Calculated properties

[r²SCAN] Ba2MgAg2 (P4/mbm, no. 127): a = 8.559 Å, c-axis length = 4.607 Å
[r²SCAN] MgP2 (Pna2_1, no. 33), Te on the P site (site 2 of 2), 1 in 16: a = 9.968 Å, cell parameter along the b axis = 5.361 Å, c-axis length = 5.335 Å, ⟨d⟩ from the doped site to its 2 NNs = 2.663 Å, relative variation of the volume per atom = 2.800 %
[GGA-PBEsol] Ti6Al2N (Fm-3m, no. 225), vanadium on the Ti site, 1 in 24: a = 8.084 Å, mean shortest interatomic distance from the doping site = 2.039 Å, relative variation of the volume per atom = -0.736 %
[r²SCAN] TiSi3C4 (Amm2, no. 38), Hf on the Ti site, 1 in 6: a = 3.139 Å, cell parameter along the b axis = 6.338 Å, c-axis length = 8.955 Å, ⟨d⟩ from the doped site to its 4 NNs = 2.096 Å, relative variation of the volume per atom = 0.989 %